compound & symmetry & case & functional & remark & result \\
\hline
H on Se's site in free-standing monolayer GaSe & - & - & HSE06 & - & largest stable q (signed) 1 e; lowest stable charge state -1 e \\
2H-molybdenum diselenide & - & Y substitutional on Mo (YMo) & HSE06 & not checked against measurements & upper limit of the stable charge-state range 0.00 e \\
Al7BN8 & Cm & Ta substitutional on B (TaB), alloy with ordered site occupancies & HSE06 & - & upper limit of the stable charge-state range 2 e \\
InP (indium phosphide) & - & Bi substitutional on In (BiIn) & HSE06 & a further charge may be stable & upper limit of the stable charge-state range 2 e; minimum stable charge state 0.00 e \\
WO3 (tungsten trioxide) & P2_1/c & interstitial Cl atom (Cl_i) & r²SCAN with HSE06 band edges & a lower state may be missing; a further charge may be stable & upper limit of the stable charge-state range 3 e; minimum stable charge state -1 e \\
zinc-blende Ge0.5Si0.5 & - & interstitial Ta atom (Ta_i) & DD-RSH-CAM & a lower state may be missing; a charge may not be stable; this method missed its lab check & upper limit of the stable charge-state range 2 e \\
alpha-Al2O3 & R-3c & interstitial W & HSE06 & a lower state may be missing; this method missed its lab check & upper limit of the stable charge-state range 6 e; minimum stable charge state -2 e \\
α-germanium selenide & Pnma & P substitutional on Ge (PGe) & DD-RSH-CAM & this method missed its lab check & upper limit of the stable charge-state range 1 e; minimum stable charge state -1 e \\
alpha-Ga2O3 & R-3c & interstitial B & HSE06 & a lower state may be missing; this method missed its lab check & upper limit of the stable charge-state range 3 e; minimum stable charge state 0.00 e \\
B-tantalum pentoxide & C2/c & Zn substitutional on Ta (ZnTa) & DD-RSH-CAM & the carriers may be the host's own; a charge may not be stable; a further charge may be stable & upper limit of the stable charge-state range 3 e \\
Ge (germanium) & - & P on a lattice site (PGe) & r²SCAN with HSE06 band edges & this method missed its lab check & upper limit of the stable charge-state range 1 e; minimum stable charge state 0.00 e \\
zinc-blende boron arsenide & - & N substitutional on As (NAs) & DD-RSH-CAM & a charge may not be stable & upper limit of the stable charge-state range 0.00 e; minimum stable charge state -1 e \\
AlSb (aluminum antimonide) & - & interstitial F atom (F_i) & r²SCAN+rVV10 with HSE06 band edges & a lower state may be missing & upper limit of the stable charge-state range 1 e; minimum stable charge state -1 e \\
magnesium aluminate spinel & - & Cu substitutional on Al (CuAl) & r²SCAN with HSE06 band edges & the carriers may be the host's own; a charge may not be stable; this method missed its lab check & upper limit of the stable charge-state range 2 e \\
ZrO2 (zirconia) & P4_2/nmc & Ru substitutional on Zr (RuZr) & DD-RSH-CAM & a further charge may be stable & upper limit of the stable charge-state range 4 e; minimum stable charge state -4 e \\
YAG (Y3Al5O12) & Ia-3d & interstitial Ru & HSE06 & a lower state may be missing; a further charge may be stable; this method missed its lab check & upper limit of the stable charge-state range 5 e; minimum stable charge state 0.00 e \\
ZnO (zinc oxide) & - & Si substitutional on O (SiO) & r²SCAN with HSE06 band edges & a further charge may be stable & upper limit of the stable charge-state range 4 e; minimum stable charge state 0.00 e \\
zinc-blende cadmium sulfide & F-43m & Al substitutional on Cd (AlCd) & DD-RSH-CAM & a further charge may be stable; this method missed its lab check & upper limit of the stable charge-state range 1 e; minimum stable charge state 0.00 e \\
ceria (CeO2) & Fm-3m & interstitial H & DD-RSH-CAM & not checked against measurements & upper limit of the stable charge-state range 1 e \\
alpha-quartz germanium dioxide & P3_121 & Sn substitutional on Ge (SnGe) & r²SCAN with HSE06 band edges & - & upper limit of the stable charge-state range 1 e; minimum stable charge state 0.00 e \\
ordered Ge0.25Si0.75 & P-4m2 & Na substitutional on Si (NaSi), ordered alloy, Wyckoff 2g, site coordination 2 Si + 2 Ge, d_avg = 2.38 Å & DD-RSH-CAM & this method missed its lab check & upper limit of the stable charge-state range 1 e; minimum stable charge state -1 e \\
fluorite calcium fluoride & - & N substitutional on F (NF) & r²SCAN with HSE06 band edges & the carriers may be the host's own; a charge may not be stable & upper limit of the stable charge-state range 3 e \\
polar orthorhombic hafnium oxide & Pca2_1 & H substitutional on O (HO), lattice site of multiplicity 4 and Wyckoff letter a, bonded to 4 Hf and 3 O, bond lengths averaging 2.33 Å & r²SCAN with HSE06 band edges & the carriers may be the host's own; a further charge may be stable; this method missed its lab check & upper limit of the stable charge-state range 1 e; minimum stable charge state -1 e \\
rutile (titanium dioxide) & - & Au substitutional on Ti (AuTi) & r²SCAN with HSE06 band edges & a further charge may be stable & upper limit of the stable charge-state range 1 e; minimum stable charge state -3 e \\
4H-silicon carbide & P6_3mc & interstitial O atom (O_i) & r²SCAN with HSE06 band edges & a further charge may be stable; a lower state may be missing & upper limit of the stable charge-state range 0.00 e; minimum stable charge state -2 e \\
macedonite (lead titanate) & - & As substitutional on O (AsO), 1b site, CN = 1 (Ti), d_avg = 1.76 Å & HSE06 & a further charge may be stable; not checked against measurements & upper limit of the stable charge-state range 5 e; minimum stable charge state -1 e \\
A-lanthanum oxide & - & Ag substitutional on La (AgLa) & r²SCAN with HSE06 band edges & a further charge may be stable & upper limit of the stable charge-state range 2 e; minimum stable charge state -4 e \\
2H-molybdenum ditelluride & - & interstitial B atom (B_i) & r²SCAN+rVV10 with HSE06 band edges & a lower state may be missing & upper limit of the stable charge-state range 1 e; minimum stable charge state -1 e \\
ZnInGaO4 (indium gallium zinc oxide) & R3m & vanadium substitutional on Zn & DD-RSH-CAM & a further charge may be stable; this method missed its lab check & upper limit of the stable charge-state range 3 e; minimum stable charge state 0.00 e \\
h-boron nitride & P6_3/mmc & C substitutional on N (CN) & HSE06 & a charge may not be stable; not checked against measurements & upper limit of the stable charge-state range 1 e \\
a vacancy of Mo in free-standing monolayer MoSSe (Janus 2H) & - & - & HSE06 & a charge is only barely stable & largest stable q (signed) 1 e; lowest stable charge state -2 e \\
trigonal lithium niobate & - & interstitial Cu atom (Cu_i) & r²SCAN with HSE06 band edges & a lower state may be missing; the carriers may be the host's own; a charge may not be stable; a further charge may be stable & upper limit of the stable charge-state range 5 e \\